Simulation summary

alpha-aluminium oxide, pair made of Ge substituting for Al and a missing Al atom (GeAl–VAl), charge 0, spin 1, about C1 symmetry, nucleus: Al with 6 O at 1.79 to 2.04 Å, 1.94 Å from the atom with the most spin, mean of 2 alike by PBEsol on HSE06 geometries (remark: the ground state is unsure; the isotropic part lacks core polarization) → ²⁷Al isotropic hyperfine coupling constant -7.08 MHz, axial hyperfine coupling constant b of ²⁷Al with A∥ = a + 2b 0.49 MHz
wurtzite AlN [P63mc], As on Al's site, charge +1, spin 1/2, about Cs symmetry, nucleus: Al with 4 N at 1.87 to 1.89 Å, 1.88 Å from the atom with the most spin, mean of 2 alike by HSE06 (remark: this charge is never the stable one; the isotropic part lacks core polarization) → ²⁷Al isotropic hyperfine coupling constant -6.26 MHz, axial hyperfine coupling constant b of ²⁷Al with A∥ = a + 2b 0.84 MHz